First-principles data

With r2SCAN+rVV10, we obtain for HfCl4 adsorbed on a full inhibitor layer of acetic acid (bound by AcOH + OH* → C2H3O2* + H2O; 3.4 per nm²) on OH-terminated a-WO3 (4.1 OH/nm²) as a model for tungsten native oxide (1.46 nm² supercell) (remark: not checked against measurements; one patch of a glass that a learned potential made) a non-dissociative adsorption energy (negative if bound) of -1.44 eV.

With rev-vdW-DF2//r2SCAN+rVV10, we obtain for H2 adsorbed on a full inhibitor layer of acetylacetone (enol) (bound by Hacac + NH2* → C5H7O2* + NH3; 3.4 per nm²) on a-Si3N4 with 4.3 NH2/nm² and 4.3 NH/nm² (1.16 nm² supercell) (remark: r2SCAN+rVV10 missed its lab check on layers' densities and losses; one patch of a glass that a learned potential made; the slab has a lower form) a non-dissociative adsorption energy (negative if bound) of -0.08 eV.

Calculations on phenol adsorbed on amorphous SiO2 with 4.1×10¹⁴ OH/cm² (1.45 nm² supercell) with rev-vdW-DF2//r2SCAN+rVV10 (remark: not checked against measurements; one patch of a glass that a learned potential made; the reference surface relaxed to a lower form; the slab has a lower form) yield a non-dissociative adsorption energy (negative if bound) of -1.07 eV.

Calculations on (benzene)(1,3-cyclohexadiene)ruthenium adsorbed on a full inhibitor layer of acetylacetone (enol) (bound by Hacac → C5H7O2* + ½ H2; 3.4 per nm²), less one molecule per cell, on clean TiN(100) surface (1.78 nm² supercell) with optB88-vdW//r2SCAN+rVV10 (remark: not checked against measurements; its electronic state is in doubt) yield a non-dissociative adsorption energy (negative if bound) of -0.75 eV.

With r2SCAN+rVV10, we obtain for MoOCl4 adsorbed on a full inhibitor layer of butylphosphonic acid (bound by BuPO3H2 → PC4H10O3* + ½ H2; 5.9 per nm²) on clean (110) facet of Mo (1.54 nm² supercell) (remark: not checked against measurements; the adsorbed precursor is ionized, so this holds only at about one per cell) a non-dissociative adsorption energy (negative if bound) of -1.95 eV.

With r2SCAN+rVV10, we obtain for (cyclopentadienyl)tris(dimethylamido)hafnium adsorbed on a full inhibitor layer of butanal (bound by butanal → C4H7O* + ½ H2; 4.0 per nm²) on clean (110) facet of W (1.48 nm² supercell) (remark: not checked against measurements) a non-dissociative adsorption energy (negative if bound) of -0.70 eV.

Calculations on HfCl4 adsorbed on a full inhibitor layer of ethanethiol (bound by EtSH → C2H5S* + ½ H2; 6.1 per nm²), less one molecule per cell, on clean (111) facet of Cu (1.48 nm² supercell) with rev-vdW-DF2//r2SCAN+rVV10 (remark: not checked against measurements; the inhibitors move aside, over an unknown barrier) yield a non-dissociative adsorption energy (negative if bound) of -0.84 eV.

Calculations on MoO2Cl2 adsorbed on a full inhibitor layer of 3-hexyne (bound by hexyne + H* → C6H11*; 2.7 per nm²) on amorphous TiO2 with 4.1×10¹⁴ OH/cm² (1.46 nm² supercell) with rev-vdW-DF2//r2SCAN+rVV10 (remark: not checked against measurements; one patch of a glass that a learned potential made) yield a non-dissociative adsorption energy (negative if bound) of -0.54 eV.

With ωB97M-V//r2SCAN+rVV10, we obtain for butanoic acid adsorbed on amorphous HfO2 with 6.7×10¹⁴ OH/cm² (1.19 nm² supercell) (remark: not checked against measurements; one patch of a glass that a learned potential made) a non-dissociative adsorption energy (negative if bound) of -1.61 eV.

Calculations on (cyclopentadienyl)tris(dimethylamido)hafnium adsorbed on a full inhibitor layer of acetic acid (bound by AcOH → C2H3O2* + ½ H2; 7.6 per nm²) on bare Ru(0001) (1.57 nm² cell) with rev-vdW-DF2//r2SCAN+rVV10 (remark: not checked against measurements) yield a non-dissociative adsorption energy (negative if bound) of -0.50 eV.

With HSE06-D3(BJ)//r2SCAN+rVV10, we obtain for bis(tert-butylimido)bis(dimethylamido)molybdenum adsorbed on a full inhibitor layer of aniline (bound by aniline + OH* → C6H6N* + H2O; 4.5 per nm²) on amorphous Al2O3 with 7.2×10¹⁴ OH/cm² (1.11 nm² supercell) (remark: not checked against measurements; crowded by its periodic images; one patch of a glass that a learned potential made; the slab has a lower form) a non-dissociative adsorption energy (negative if bound) of -0.88 eV.

With HSE06-D3(BJ)//r2SCAN+rVV10, we obtain for tetrakis(dimethylamido)hafnium adsorbed on a full inhibitor layer of acetylacetone (enol) (bound by Hacac + OH* → C5H7O2* + H2O; 3.0 per nm²) on hydroxylated ZrO2(-111) in the monoclinic phase, with 4.5 bridging OH/nm² (1.33 nm² supercell) (remark: not checked against measurements) a non-dissociative adsorption energy (negative if bound) of -0.66 eV.

With r2SCAN+rVV10, we obtain for MoCl5 adsorbed on a full inhibitor layer of acetic acid (bound by AcOH → C2H3O2* + H*; 3.2 per nm²) on bare C54 TiSi2(001) surface (1.57 nm² supercell) (remark: not checked against measurements; includes a rearrangement of the surface; the slab has a lower form) a non-dissociative adsorption energy (negative if bound) of -1.81 eV.